{"compound": "eakerite (Ca2Al2SnSi6O18(OH)2·2H2O)", "method": "HSE06", "calculated VBM–CBM gap [eV]": 6.42}
{"compound": "TaNbSiTe4", "space_group": "P21/c", "method": "r2SCAN+rVV10", "calculated VBM–CBM gap [eV]": 0.11}